Calculated properties

Q: What does r2SCAN+rVV10 give for cesium chromium trichloride (C2/c)?
A: The magnetic moment per atom is 0.00 μB per atom.